We ran r2SCAN+rVV10 on CaCd₂Te₅Zn₂ [R3m] (+1.5% axial strain in the [0001] direction) and found that its ΔE vs. the undeformed cell is 1.418 meV atom⁻¹ and its longitudinal stress in uniaxial tension (+) or compression (−) is 0.913 GPa.